Computed values

[HSE06-D3(BJ)//r2SCAN+rVV10] α-AlF₃(011̄2) decorated with a single added AlF₃ unit, reaction Al(dmae)2* + F* → AlF(dmae)2(g) (dmae = 2-dimethylaminoethoxide) at the added Al atom (originally bonded to 5 F), 1.92 nm² cell (remark: not checked against measurements): energy to desorb the etch product = 3.66 eV
[r2SCAN+rVV10] (100) surface of β-ZrF₄ with one ZrF₄ unit added, reaction Zr(HCOO)3* + F* → ZrF(HCOO)3(g) at the added Zr atom (originally bonded to 6 F), 1.54 nm² cell (remark: not checked against measurements): energy to desorb the etch product = 3.54 eV
[r2SCAN+rVV10] ScF₃(100) (6-fold coordinated site), reaction Sc(HCOO)* + 2 F* → Sc vacancy + ScF2(HCOO)(g) at a top Sc atom (originally bonded to 6 F), 1.62 nm² cell (remark: not checked against measurements; includes a rearrangement of the surface; the vacancy's form may be peculiar to r2SCAN+rVV10): energy to desorb the etch product = 4.94 eV
[RPBE//r2SCAN+rVV10] F-terminated m-HfO₂(1̄11) (18.3 F nm⁻²), reaction Hf(OH)3* + F* → Hf vacancy + HfF(OH)3(g) at a top Hf atom (originally bonded to 6 F; already out on the surface, 6.3 Å from its lattice site), in a rebuilt form of the surface, 1.31 nm² cell (remark: not checked against measurements; includes a rearrangement of the surface; the surface has many rebuilt forms, and lower ones may exist; the surface is metastable, as it has a lower form): energy to desorb the etch product = 0.66 eV